Calculated properties

formula  system  method  lattice constant a [Å]  mean distance from the doped site to its 8 nearest neighbours [Å]  change in volume per atom [%]
D03 Cu₃Al  Mg substituting for Al (Mg_{Al}), 1/8 substitution  DFT (r2SCAN)  5.798  2.569  0.826